| Crystal | Symmetry | System | Theory | Remark | Result |
|---|---|---|---|---|---|
| Sn4AsI2Br3 | C2/m | - | DFT (PBEsol) | - | G_Hill 10.85 GPa; Hill Young's modulus EH 27.57 GPa; highest Γ-point phonon frequency of the simulation cell 155.5 cm-1; enthalpy of mixing ΔH_mix from the C2/m end members Sn4AsI5 and Sn4AsBr5 2.335 meV/atom; Poisson's ratio from the Hill-averaged bulk and shear moduli 0.271; longitudinal sound velocity vl (polycrystalline) 2.580 km s⁻¹ |
| Ga3NSb2 | Pmm2 | on the lattice of Ga3NAs2 | DFT-LDA | - | mean density of states in a window of roughly ±0.4 eV centred on EF 0.186 states/eV per atom |
| KRbCa2AsSb | P4mm | - | PET-OMAD-S (machine-learned potential) | - | lowest zone-center optical phonon frequency (negative if imaginary) 44.77 cm-1 |
| ScLaYAg | P4mm | - | DFT-LDA | - | calculated VBM–CBM gap 0.00 eV |
| CsClF | I4/mmm | - | r2SCAN meta-GGA | - | heat of formation -2.02 eV atom⁻¹ |
| InGa5PSb5 | Pmm2 | - | r2SCAN meta-GGA | without LO-TO splitting | highest Γ-point phonon frequency 310 cm-1 |
| LaSn | Cmcm | - | MACE-MPA-0 (machine-learned potential) | - | lowest zone-center optical phonon frequency (negative if imaginary) 59.72 cm-1 |
| KCdP | P-6m2 | - | DFT (PBEsol) | - | C33 38.45 GPa; C44 10.82 GPa; Poisson's ratio from the Hill-averaged bulk and shear moduli 0.254; longitudinal sound velocity vl (polycrystalline) 4.040 km s⁻¹; polycrystalline shear wave velocity 2.320 km s⁻¹; Debye temperature from elastic constants 254.2 K |
| SnPb5Te6 | P-31m | - | LAK | - | enthalpy of mixing ΔH_mix from the P63/mmc end members PbTe and SnTe 1.784 meV/atom |
| NbTa2W3 | Cmm2 | - | r2SCAN meta-GGA | - | calculated VBM–CBM gap 0.00 eV |
| CsAlSi | P-6m2 | on the lattice of RbAlSi | HSE06 hybrid DFT | - | calculated direct gap Eg,dir 1.026 eV |
| PtAg5 | Cmmm | - | SevenNet-l3i5 (machine-learned potential) | without LO-TO splitting | highest Γ-point phonon frequency 160 cm-1 |
| HfZr3C2As2 | P3m1 | - | r2SCAN meta-GGA | - | calculated density 7.955 g/cm3; ⟨dNN⟩ 2.456 Å; a 3.481 Å; c-axis length 12.46 Å; mean distance between the zirconium site and the 3 closest atoms 2.377 Å |
| ZrCu2Sn | Fm-3m | - | PET-MAD-S 1.6 (machine-learned potential) | - | bulk modulus B 119 GPa |
| KInF2Cl2 | P4/mmm | - | PET-MAD-S 1.6 (machine-learned potential) | - | average volume per atom 23.6 Å³ per atom |
| Nb4Ru3Al | P4/mmm | - | r2SCAN meta-GGA | - | mean density of states in a window of roughly ±0.2 eV centred on EF 0.939 states/eV per atom |